Calculations on K3NaC4N4 (Pm) with r²SCAN yield a mean distance from K to its 4 nearest neighbours of 2.819 Å and a mean distance from Na to its 4 nearest neighbours of 2.502 Å.

With r²SCAN, we obtain for Cs2Rb2K3NaS4 (Fmm2) a mean distance from K to its 4 nearest neighbours of 3.110 Å.